Simulation summary

Compound  Symmetry  Functional  Remark  ΔE$_{f}$ [eV/atom]
AlC$_{4}$SiZr$_{6}$  P$\bar{6}$m2  PBEsol  -  -0.86
Cl$_{4}$I$_{4}$NbSb  Pmmm  r2SCAN+rVV10  doubtful: it includes the strain energy of another functional's geometry  -0.96